| Compound | Space group | System | Functional | Remark | Result |
|---|---|---|---|---|---|
| CaZrCu2 | P4/mmm | - | optB88-vdW | - | density of states within about 0.2 eV of the Fermi level 0.940 states/eV per atom |
| Ni6SnAs | P4/mmm | - | rev-vdW-DF2 | - | density of states within about 0.2 eV of the Fermi level 0.647 states/eV per atom |
| Hf2SnC MAX phase | - | - | DFT (r2SCAN) | - | density of states within about 0.2 eV of the Fermi level 0.350 states/eV per atom |
| In3Al2P4Sb | R3m | - | vdW-DF2 | - | density of states within about 0.2 eV of the Fermi level 0.071 states/eV per atom |
| VPdNi | P-6m2 | - | vdW-DF | - | density of states within about 0.2 eV of the Fermi level 0.884 states/eV per atom; mean Fermi velocity 3.498 10⁵ m/s |
| VPd3 | Pm-3m | [111] axis strained uniaxially by +1.5% | WC | not the ground state | density of states within about 0.2 eV of the Fermi level 1.213 states/eV per atom; mean Fermi velocity 2.158 10⁵ m/s; spin polarisation near the Fermi level 87.77 %; largest spin moment on one atom 1.318 μB |
| Tl4As3Bi | Amm2 | - | DFT-PBEsol | - | density of states within about 0.2 eV of the Fermi level 0.174 states/eV per atom; shear modulus (Hill average) 13.42 GPa; Young's modulus (Hill average) 36.25 GPa; Poisson's ratio (Hill average) 0.351; longitudinal speed of sound in a polycrystal 2.712 km/s; transverse speed of sound in a polycrystal 1.300 km/s |
| SrCa2Si | P4/mmm | - | hybrid DFT (HSE06) | doubtful | density of states within about 0.2 eV of the Fermi level 0.685 states/eV per atom |
| K2WOCl5 | I4mm | - | BLYP | - | density of states within about 0.2 eV of the Fermi level 0.418 states/eV per atom |
| Ag2Zn3 | R-3m | - | rMS-RPBEl | - | density of states within about 0.2 eV of the Fermi level 0.219 states/eV per atom |
| Ge2Sn | P4/nmm | - | vdW-DF-cx | - | density of states within about 0.2 eV of the Fermi level 0.479 states/eV per atom |
| Ga2NAs | R3m | - | DFT (LDA) | - | density of states within about 0.2 eV of the Fermi level 0.133 states/eV per atom |